Simulation summary

Compound; System; Functional; Remark; Result
(hexafluoroacetylacetonato)(vinyltrimethylsilane)copper adsorbed on bare Cu(111); coverage 0.67 per nm², intact; r²SCAN+rVV10; partly dissociated, with a bond stretched by over 18%; "sum of the net atomic Bader charges over the adsorbate -0.35 e; ΔΦ -0.40 eV"
Ru(PhEt) adsorbed on Ru(10-15); PhEt: ethylbenzene; rev-vdW-DF2; -; "Bader net charge Q_ads -0.19 e; work function change upon adsorption at one adsorbate per 1.35 nm² -0.97 eV; highest unscaled harmonic adsorbate frequency ω_max 3087 cm-1"
MoF adsorbed on Mo(110) precovered with 10.7 C per nm²; 1.12 nm² cell; rev-vdW-DF2; "the surface itself rearranges; the layer rearranges into a lower form than its reference; the layer has a lower arrangement that the search missed; may include a further rebuilding of the surface"; "Bader net charge Q_ads 0.68 e; Δφ on adsorption 0.11 eV; highest unscaled harmonic adsorbate frequency ω_max 635 cm-1"
AlH(Me-amd) adsorbed on Al-terminated RuAl(100); Me-amd: N,N'-dimethylacetamidinate; rev-vdW-DF2; some starts fell apart, so it may be short-lived; "Bader net charge Q_ads -1.20 e; work function change upon adsorption at one adsorbate per 1.07 nm² -0.56 eV; highest unscaled harmonic adsorbate frequency ω_max 3052 cm-1"
NH2/C54-TiSi2(111) (Si-terminated); -; rev-vdW-DF2; -; "Bader net charge Q_ads -0.73 e; work function change upon adsorption at one adsorbate per 1.36 nm² -0.38 eV; highest unscaled harmonic adsorbate frequency ω_max 3453 cm-1"
BuNH2 adsorbed on Si(100)-(2×1), with one H on each dimer atom; coverage 0.85 × 10¹⁴ cm⁻², molecular state; r²SCAN+rVV10; -; "sum of the net atomic Bader charges over the adsorbate 0.01 e; vacuum level shift upon adsorption -0.43 eV"
surface-bound Al(C2H5)I on aluminum-terminated Al3Ta(110); -; rev-vdW-DF2; -; "Bader net charge Q_ads -0.28 e; work function change upon adsorption at one adsorbate per 1.4 nm² 0.08 eV; highest unscaled harmonic adsorbate frequency ω_max 2981 cm-1"
bare m-ZrO2(-111) with adsorbed CH2F2; coverage 0.75 × 10¹⁴ cm⁻², molecular state; r²SCAN+rVV10; -; "sum of the net atomic Bader charges over the adsorbate -0.02 e; vacuum level shift upon adsorption -0.53 eV"
SiHC(CH3)(NCH3)2/Co(0001); -; rev-vdW-DF2; some starts fell apart, so it may be short-lived; "Bader net charge Q_ads -0.63 e; work function change upon adsorption at one adsorbate per 0.85 nm² -1.38 eV; highest unscaled harmonic adsorbate frequency ω_max 3012 cm-1"
atomic O on CO-precovered Ir(111) (5.8 CO/nm²); A = 1.03 nm²; rev-vdW-DF2; -; "Bader net charge Q_ads -0.77 e; Δφ on adsorption 0.05 eV; highest unscaled harmonic adsorbate frequency ω_max 497 cm-1"
CoCp2 adsorbed on fluorinated α-Al2O3(0001), with 15.3 bridging F per nm²; coverage 0.73 × 10¹⁴ cm⁻², molecular state; r²SCAN+rVV10; -; "sum of the net atomic Bader charges over the adsorbate 0.02 e; vacuum level shift upon adsorption 0.00 eV; absolute value of the Hirshfeld magnetic moment on the adsorbate 1.00 Bohr magnetons"
NH3 on am-InGaZnO4 with a surface OH concentration of 6.9×10¹⁴ cm⁻²; coverage 0.86 × 10¹⁴ cm⁻², molecular state; r²SCAN+rVV10; "one small patch, and a learned potential made the glass; the surface is metastable, as it has a lower form"; "sum of the net atomic Bader charges over the adsorbate 0.11 e; vacuum level shift upon adsorption -0.51 eV"